Task: estimate the PBE result for HfZrTi2S8 [P2].
Answer: mean distance from Zr to its 6 nearest neighbours 2.557 Å and mean distance from Hf to its 6 nearest neighbours 2.540 Å